Task: estimate the HSE result for BeZnSi2As4 (P-42c).
Answer: calculated band gap 1.28 eV

Task: estimate the r²SCAN+U result for the scandium titanium oxide ScTi₂O₅ (Cc).
Answer: magnetic moment 0.12 μB/atom

Experimentally, Fe3O4 (magnetite, Fd-3m) has a density of 5.17 g/cm³.
Task: estimate the r²SCAN+U+rVV10 result for Fe3O4 (R-3m).
Answer: density 4.90 g/cm³ and energy above competing phases 103 meV/atom

Q: What does r²SCAN give for the (213) surface of NiPt3Zn4 (I4/mmm) (no spin)?
A: The surface energy is 1.69 J/m2.